First-principles data

Formula & Symmetry & Theory & Permittivity at 633 nm (ε1) & Permittivity at 633 nm (ε2) \\
\hline
FeIrPt2 & Cmmm & r2SCAN & -12 & 30 \\